crystal, symmetry, case, theory, remark, top zone-centre optical mode [cm⁻¹]
orthorhombic ordered Ta0.5Nb0.5P, Pmm2, "+1.5% biaxial strain parallel to (010), zero out-of-plane strain", PBEsol, without LO-TO splitting, 388
YZnAsS, R-3m, on the lattice of YZnPS, r²SCAN+D3(BJ), without LO-TO splitting, 303